MgCr2O4 (Cmcm) | r²SCAN | formation energy: -2.54 eV per atom; vs measured: MgCr2O4 (Fd-3m): formation enthalpy -426.3 kcal/mol, or -2.641 eV/atom (298 K)
(NH4)6Sb4(SO4)3F12 (P3) | r2SCAN+rVV10 | formation energy: -1.35 eV per atom